At the r²SCAN+rVV10 level, Tl2PuBr2Cl4 (C2/m, No. 12) shows an average electron effective mass of 13.00 mₑ.
According to r²SCAN, CaRu2GeAs (I4mm, No. 107) has a C_abs/V of a small sphere in water (400–700 nm) of 15 μm²/μm³ and a C_abs/V of a small sphere in water (700–1350 nm) of 7.5 μm²/μm³.
At the r²SCAN+rVV10 shifted to the HSE06 gap level, KSrSmBr6 (P-31c, No. 163) shows a refractive index extrapolated to infinite wavelength of 1.73, a high-frequency dielectric constant of 2.99, a RI at 589 nm of 1.76, a birefringence Δn at long wavelengths of 0.015, a birefringence (λ = 589 nm) of 0.016 and a reciprocal dispersive power of 31.
According to r²SCAN+rVV10, Ba2HfSe4 (P21/m, No. 11) has an elastic shear modulus of 10.6 GPa, a modulus of elasticity in tension of 28.5 GPa, a negative ratio of transverse to axial strain of 0.34, a mass density of 5.54 g/cm³, a B of 28.9 GPa and an elastic anisotropy index Aᵁ of 6.5.
At the r²SCAN level, Ba3Au4Al4 (I-43m, No. 217) shows an ωp of 2.45 eV, a r.m.s. Fermi speed of 2.05 ×10⁵ m/s and a ρλ of 20.3 ×10⁻¹⁶ Ω m².
According to r²SCAN, Ce3Au6Sn5 (Pmmn, No. 59) has a magnetization M of 0.1 μB/atom.
At the r²SCAN+rVV10 level, C40H24N2Ni2O10 (P-1, No. 2) shows an effective electron mass m*e (∥ [10−1]) of 9.6 mₑ.
At the r²SCAN level, TaNbW (C2/m, No. 12) shows a N(EF) of 0.93 per eV per atom.
According to r²SCAN+rVV10, La4Sb2N2Se (C2/m, No. 12) has a second-order elastic constant C11 of 58.7 GPa, a second-order elastic constant C12 of 25.9 GPa, a second-order elastic constant C13 of 18.6 GPa, a second-order elastic constant C22 of 90.3 GPa, a second-order elastic constant C23 of 49.9 GPa and a second-order elastic constant C33 of 76.1 GPa.
At the r²SCAN level, SrRhCu2Ga4 (R-3m, No. 166) shows an interband part of Im ε(ω) at a photon energy of 0.5 eV of 39, an interband part of Im ε(ω) at a photon energy of 0.75 eV of 30, an interband part of Im ε(ω) at a photon energy of 1 eV of 21, an interband part of Im ε(ω) at a photon energy of 1.25 eV of 15, an interband part of Im ε(ω) at a photon energy of 1.5 eV of 21 and an interband part of Im ε(ω) at a photon energy of 2 eV of 13.
According to r²SCAN, Hf3PdPt2In2Al (Amm2, No. 38) has a C_abs/V of a small sphere in water (400–700 nm) of 13 μm²/μm³ and a C_abs/V of a small sphere in water (700–1350 nm) of 3.9 μm²/μm³.
At the r²SCAN level, La2Ir5Ga2 (R-3m) shows a Bader volume averaged over La sites of 19.6 Å^3, a Bader volume averaged over Ir sites of 20.0 Å^3 and a Bader volume averaged over Ga sites of 11.9 Å^3.
According to r²SCAN, K6ZnF12 (R-3) has a formation energy per atom of -2.3 eV atom⁻¹.
At the r²SCAN level, Ni9Ge2S2 (I-4m2, No. 119) shows an interband part of Im ε(ω) at a photon energy of 3 eV of 8.7 and an interband part of Im ε(ω) at a photon energy of 5 eV of 5.8.
At the r²SCAN level, BaMg2AgAu (I4mm, No. 107) shows an interband part of Im ε(ω) at a photon energy of 0.5 eV of 65, an interband part of Im ε(ω) at a photon energy of 0.75 eV of 60, an interband part of Im ε(ω) at a photon energy of 1 eV of 50, an interband part of Im ε(ω) at a photon energy of 1.25 eV of 29, an interband part of Im ε(ω) at a photon energy of 1.5 eV of 19 and an interband part of Im ε(ω) at a photon energy of 2 eV of 10.
At the r²SCAN level, SrCuGa2 (Cmcm, No. 63) shows a L* of 74, an a* (CIELAB colour) of 2, a b* coordinate in CIELAB colour space of -2 and a C* value in CIELAB color space of 3.